Calculated properties

The point defect V_Ca in ZrHfCa2O6 in P2_1/c, #14 (in the growth that favours it most) was studied in r2SCAN with HSE06 band edges, where its E_form (EF at midgap) equals 0.44 eV.

Cd vacancy in Cd2ZnSe2S in Cmc21 (in the growth that favours it most) was studied in r2SCAN+rVV10 with HSE06 band edges (remark: further charges may be stable), where its E_form (EF at midgap) equals 1.67 eV.

Within r2SCAN with HSE06 band edges, the point defect V_Cu in CuCaSb in P6_3/mmc, #194 (in the growth that favours it most) (remark: Its formation energy is below zero at every Fermi level, so either the crystal takes up this defect in bulk, or a competing phase that would limit it isn't listed) is found to have an E_form (EF at midgap) of -0.47 eV.

The point defect H_i in pyrochlore Y2Ge2O7 (in the growth that favours it most) was studied in r2SCAN with HSE06 band edges, where its E_form (EF at midgap) equals 0.99 eV.

The point defect V_O in Zn4MgO5 in P3m1, #156 (site 1b at 1/3 2/3 0.82, in the growth that favours it most) was studied in r2SCAN with HSE06 band edges (remark: further charges may be stable), where its E_form (EF at midgap) equals 0.41 eV.

The point defect Bi_Ca in Bi2CaO4 in C2/c, #15 (site 8f at 0.21 0.21 0.34, in the growth that favours it most) was studied in r2SCAN with HSE06 band edges (remark: further charges may be stable), where its E_form (EF at midgap) equals -0.48 eV.

Within r2SCAN with HSE06 band edges, the point defect Cl_O in YBS3O12 in C2/c, #15 (site 8f at 0.15 0.15 0.32, in the growth that favours it most) (remark: further charges may be stable) is found to have an E_form (EF at midgap) of 2.38 eV.

Within r2SCAN with HSE06 band edges, the point defect N_O in Pt3ZnO6 in Cmmm, #65 (site 8p at 0.21 0.37 0, in equilibrium with the phases into which the crystal would decompose) is found to have an E_form (EF at midgap) of 1.99 eV.

Within r2SCAN with HSE06 band edges, the point defect V_O in Na8CsB21O36 in I-4, #82 (site 8g at 0.1 0.79 0.96, in the growth that favours it most) (remark: further charges may be stable) is found to have an E_form (EF at midgap) of 0.55 eV.

Nb vacancy in KNbS2 in P63/mmc (in the growth that favours it most) was studied in r2SCAN with HSE06 band edges (remark: further charges may be stable), where its E_form (EF at midgap) equals 3.96 eV.

The point defect F_Te in CdHgTeSe in R3m, #160 (in the growth that favours it most) was studied in r2SCAN+rVV10 with HSE06 band edges (remark: further charges may be stable), where its E_form (EF at midgap) equals 1.18 eV.

Within r2SCAN with HSE06 band edges, the point defect N_O in 1:2 ordered perovskite Nb2MgBa3O9 (site 3e at 0.5 0 0, in the growth that favours it most) is found to have an E_form (EF at midgap) of 1.70 eV.

Si on Ga's site in Ga2Te3 in Cc (site 4a at 0.03 0.25 0.5, in the growth that favours it most) was studied in r2SCAN+rVV10 with HSE06 band edges (remark: further charges may be stable), where its E_form (EF at midgap) equals 0.81 eV.

The point defect Ho_Sb in InSb2S4Cl in C2/m, #12 (site 4i at 0.2 0 0.1, in the growth that favours it most) was studied in r2SCAN+rVV10 with HSE06 band edges (remark: further charges may be stable), where its E_form (EF at midgap) equals 0.85 eV.

Within r2SCAN with HSE06 band edges, the point defect H_i in BaGe4O9 in P321, #150 (in the growth that favours it most) (remark: further charges may be stable) is found to have an E_form (EF at midgap) of 0.18 eV.

Within r2SCAN with HSE06 band edges, the point defect H_i in walstromite (Ca2BaSi3O9) (in the growth that favours it most) is found to have an E_form (EF at midgap) of 1.46 eV.